First-principles data

enargite-type copper thiophosphate by r²SCAN -> refractive indices for light polarised (along a) 2.912, refractive indices for light polarised (along b) 2.919, refractive indices for light polarised (along c) 2.995
ZnBeO2 in I-42d, No. 122 by r²SCAN -> refractive indices for light polarised (across c) 1.896, refractive indices for light polarised (along c) 1.877
defect chalcopyrite zinc gallium selenide by r²SCAN -> refractive indices for light polarised (across c) 2.585, refractive indices for light polarised (along c) 2.615
La3AgSnS7 in P63, No. 173 by r²SCAN -> refractive indices for light polarised (across c) 2.614, refractive indices for light polarised (along c) 2.603
SrSn3Se4 in Pm, No. 6 by r²SCAN -> refractive indices for light polarised (at θ = 5° from z and φ = 180° from x) 3.380, refractive indices for light polarised (at θ = 85° from z and φ = 0° from x) 3.673, refractive indices for light polarised (along b) 3.886
LiZn(CO3)(OH) in Pmn21, No. 31 by r²SCAN -> refractive indices for light polarised (along a) 1.506, refractive indices for light polarised (along b) 1.660, refractive indices for light polarised (along c) 1.577
BeS (beryllium sulfide) in R3m, No. 160 by r²SCAN -> refractive indices for light polarised (across c) 2.225, refractive indices for light polarised (along c) 2.225
CaLa2HfO6 in R3, No. 146 by r²SCAN -> refractive indices for light polarised (across c) 2.060, refractive indices for light polarised (along c) 1.996
CdZnSe2 in R3m by r2SCAN and r2SCAN+rVV10 -> refractive indices for light polarised (across c) 2.550, refractive indices for light polarised (along c) 2.573
CdZn4Se5 in I-4m2, No. 119 by r²SCAN -> refractive indices for light polarised (across c) 2.541, refractive indices for light polarised (along c) 2.550
Se2F in P1 by r2SCAN and r2SCAN+rVV10 -> refractive indices for light polarised (at θ = 69° from z and φ = −94° from x) 1.988, refractive indices for light polarised (at θ = 77° from z and φ = 1° from x) 2.478, refractive indices for light polarised (at θ = 26° from z and φ = 121° from x) 3.409
CdZnTe2 in Cm, No. 8 by r²SCAN -> refractive indices for light polarised (along b) 2.770, refractive indices for light polarised (at θ = 81° from z and φ = 0° from x) 2.772, refractive indices for light polarised (along c) 2.788